## K2ZnCl2F2 [I4/mmm]
DFT-r2SCAN results
valence-band separation E_v1 − E_v2: 0.20 eV